{"compound": "ErPdGa", "space_group": "Pnma", "method": "DFT (r2SCAN)", "remark": "4f moments left out", "magnetic moment [μB per atom]": 0.00}
{"compound": "orthorhombic Sc3Ni3Al", "space_group": "Cmcm, #63", "method": "DFT (r2SCAN)", "magnetic moment [μB per atom]": 0.00}
{"compound": "orthorhombic Ho4InSe2", "space_group": "Cmcm, #63", "method": "r2SCAN+rVV10", "remark": "4f moments left out", "magnetic moment [μB per atom]": 0.00}
{"compound": "InAsO4", "space_group": "I41/a", "method": "DFT (r2SCAN)", "magnetic moment [μB per atom]": 0.00}
{"compound": "orthorhombic Li2MgBr4", "space_group": "Cmmm, #65", "method": "r2SCAN+rVV10", "magnetic moment [μB per atom]": 0.00}
{"compound": "Ti4N", "space_group": "C2/m", "method": "DFT (r2SCAN)", "magnetic moment [μB per atom]": 0.00}
{"compound": "orthorhombic ThMoC2", "space_group": "Pnma, #62", "method": "DFT (r2SCAN)", "magnetic moment [μB per atom]": 0.00}
{"compound": "AgScSe2", "space_group": "P212121", "method": "DFT (r2SCAN)", "magnetic moment [μB per atom]": 0.00}
{"compound": "SrCo3O6", "space_group": "C2/m", "method": "DFT (r2SCAN)", "remark": "the magnetic order is undecided", "magnetic moment [μB per atom]": 0.10}
{"compound": "titanium tin carbide MAX phase", "method": "DFT (r2SCAN)", "magnetic moment [μB per atom]": 0.00}
{"compound": "tetragonal TiPt5Be4", "space_group": "P4/mmm, #123", "method": "DFT (r2SCAN)", "magnetic moment [μB per atom]": 0.00}
{"compound": "monoclinic Ag2HgSiSe2S2", "space_group": "C2, #5", "method": "DFT (r2SCAN)", "magnetic moment [μB per atom]": 0.00}
{"compound": "KGeP", "space_group": "P63mc", "method": "DFT (r2SCAN)", "magnetic moment [μB per atom]": 0.00}
{"compound": "Fe3Pd4", "space_group": "C2/m", "method": "DFT (r2SCAN)", "magnetic moment [μB per atom]": 1.51}
{"compound": "Mg14ZnMnO16", "space_group": "P4/mmm", "method": "r2SCAN+U", "magnetic moment [μB per atom]": 0.00}
{"compound": "orthorhombic Bi2InSe4I", "space_group": "Cmcm, #63", "method": "r2SCAN+rVV10", "magnetic moment [μB per atom]": 0.00}